Crystal; System; Functional; Remark; Result
gaseous Mo(CO)2(N2); name: dicarbonyl(dinitrogen)molybdenum; B2GP-PLYP-D3(BJ)//ωB97X-D3(BJ); not checked against measurements; "vertical electron affinity (VEA) 1.17 eV; EA_adiab 1.27 eV; vertical detachment energy of the anion 1.25 eV"
gas-phase dissociative ionization e⁻ + ZrCl2(OtBu) → ZrCl(OtBu) + Cl⁺ + 2 e⁻; -; PBE0-D3(BJ)//ωB97X-D3(BJ); "not checked against measurements; a ground state's spin is unsure"; 0 K thermochemical limit for the reaction 18.31 eV
isolated Ir adatom at the B-type step (triangular microfacet) on Ru(0001); -; RPBE; the same calculation in r2SCAN+rVV10 missed its lab check on metal adatoms; adsorption energy of the adatom attached to the step from the lower terrace, free-atom reference (negative = bound) -6.008 eV
amorphous indium gallium zinc oxide (In:Ga:Zn = 1:3:2 in atomic ratio) with interstitial hydrogen; 168-atom model no. 8; HSE06 (relaxed in HSE06) + transition-state theory with r²SCAN prefactors; "a learned potential made the glass; the activation energy is too high, to judge by measurements"; "E_a(D) of the defect (q = +1, 100–400 °C) 1.14 eV; Arrhenius pre-exponential of the diffusivity as log10(D_0 in cm²/s), q = +1, T = 100–400 °C -1.6"